Within r²SCAN+rVV10, a free-standing (011) film of 8 cation layers cut from polar orthorhombic (Pca21) HfO2 (polar axis c, with 3 HF taken up on each face per 37 Å² cell) (remark: not checked against measurements) is found to have a mean bond length in cation layer 1 (counted from the polarization's positive face) of 2.085 Å, a mean bond length in cation layer 2 (counted from the polarization's positive face) of 2.120 Å, a mean bond length in cation layer 3 (counted from the polarization's positive face) of 2.122 Å, a mean bond length in cation layer 4 (counted from the polarization's positive face) of 2.119 Å, a mean bond length in cation layer 5 (counted from the polarization's positive face) of 2.116 Å and a mean bond length in cation layer 6 (counted from the polarization's positive face) of 2.121 Å.